crystal, case, theory, remark, "segregation energy from its most stable form, off the lattice sites beside an empty Co site, in bulk CoSi2 (negative if bound) (most stable site) [eV]"
Co-site Ti at the Σ11 symmetric tilt grain boundary with (113) boundary plane and [1-10] tilt axis in fluorite CoSi2, solute concentration at the boundary of 1 atom/0.94 nm², r²SCAN, not checked against measurements; the solute relaxes over 1 Å off that site, -1.21